{"compound": "In7AlP8", "space_group": "#216", "method": "perturbation theory (r2SCAN)", "high-frequency dielectric constant ε_∞ used in the AMSET calculation": 9.2}
{"compound": "GdMgSn", "space_group": "#139", "system": "gap: HSE06", "method": "r2SCAN, with independent particles", "layer thickness d (OD = 3, λ = 193 nm) [nm]": 53, "index of refraction of the film at 193 nm": 0.91, "film extinction coefficient at 193 nm": 2.15}